compound & case & theory & remark & classical thermal barrier for hole capture from the 1D configuration-coordinate model, starting charge state 0 [eV] & Marcus barrier for hole capture in charge state 0 [eV] \\
\hline
baddeleyite-type HfO2 & Cd-on-Hf substitution, spin-polarized, total moment 1 μB at charge state +1 and 0 μB at charge state 0 & hybrid DFT (HSE06) & the same atoms are lower as another defect; the host also self-traps holes; from an extrapolated curve; such barriers missed their lab check, and real ones can be far lower & 0.04 & 0.06 \\